Computed values

1. amorphous indium gallium oxide with an atomic In:Ga ratio of 1:5, O atom (bonded to 4 Ga; 2.26 Å from the defect) at an O vacancy (charge +2; the missing O was bonded to 3 Ga; nearest metals Ga at 2.0 Å, Ga at 2.0 Å, Ga at 2.3 Å, Ga at 2.8 Å and Ga at 3.0 Å): HSE06 on r²SCAN geometries (remark: such values missed their lab check; a learned potential made the glass) ¹⁷O QCC (C_Q) -2.19 MHz